Computed values

Compound	Symmetry	System	Method	Remark	Result
Hf1 Y1 Zn4	P4/mmm	-	PET-OMAD-S (machine-learned potential)	without LO-TO splitting	highest phonon wavenumber at q = 0 (without LO–TO splitting) 187 cm-1
PbPtS2Se2	Imm2	-	rev-vdW-DF2	-	average DOS within approximately ±0.4 eV of the Fermi level 0.221 states/eV per atom
Ge1 Mg4 Si3 Sr4	Pm	-	HSE06	-	computed energy band gap 0.36 eV
magnesium boronitride	P4/mmm	(001) plane strained biaxially by -1.5%	r2SCAN	-	minimum optical phonon frequency ω_min at the Γ point (imaginary modes negative) 153.3 cm-1